DFT results

According to HSE06, a defect pair of a N interstitial and substitutional Si on the Al site in AlN (aluminum nitride) (charge +1, spin 1/2, about Cs symmetry, nucleus: Al with 4 N at 1.86 to 1.88 Å, 2.9 Å from the atom with the most spin) (remark: the isotropic part lacks core polarization) has an a<sub>iso</sub>(²⁷Al) of -13.0 MHz and a b(²⁷Al) = (A<sub>∥</sub> − A<sub>iso</sub>)/2 of 0.51 MHz.
According to r2SCAN on HSE06 geometries, a defect pair of the O vacancy and substitutional Ga on the Al site in θ-alumina (charge -1, spin 1/2, on the Al site with 4 O at a mean 1.77 Å and the O site with 3 Al at a mean 1.79 Å, about C1 symmetry, nucleus: Al with 5 O at 1.89 to 2.05 Å, with the most spin) (remark: the isotropic part lacks core polarization) has an a<sub>iso</sub>(²⁷Al) of 653 MHz and a b(²⁷Al) = (A<sub>∥</sub> − A<sub>iso</sub>)/2 of 23.0 MHz.